Calculated properties

Ti8Ta6Al (space group R-3) / PET-MAD-S 1.6 (machine-learned potential) (remark: without LO-TO splitting) / maximum zone-center phonon frequency (no LO-TO splitting) 307 1/cm
CrAl12, (001) film, about 8 Å thick, with Si for the outermost Al / HSEsol / work function φ 4.40 eV
HfCrN (space group P4/nmm), (100) surface, t_film = 4.6 Å / DFT-r2SCAN (remark: doubtful) / surface energy per unit area 2.39 J/m2
Mn3Cr2Fe3Co3Si5 (space group R3m) / MACE-MPA-0 (machine-learned potential) / elastic constant C44 86.51 GPa / maximum zone-centre vibrational frequency of the computational cell 381.5 1/cm / ΔE_mix vs. R3m Mn3Cr5Fe3Si5 and R3m Mn3Fe3Co5Si5 0.494 meV per atom / Poisson's ratio (Voigt–Reuss–Hill average) 0.255 / longitudinal sound speed in the polycrystalline material 6.623 km/s / S-wave velocity of the polycrystalline material 3.797 km/s
PtCu2 (space group P-3m1), (11-20) surface, t_film = 6.7 Å / DFT-HSE06 / work function φ 4.46 eV
Pb2CdI6 (space group P-31m) / r2SCAN+D3(BJ) / formation energy from the elements -0.97 eV atom⁻¹
Ge3STe2 (space group P1), neutral vacancy on the Te sublattice (V_{Te}) (site 2 of 4), 48-site supercell, all Δμ = 0 relative to the elemental phases / DFT-PBEsol / formation energy E_f 1.32 eV
BaCu2In (space group R-3m) / DFT-HSE06 / density of states within about 0.4 eV of the Fermi energy 0.432 states/eV per atom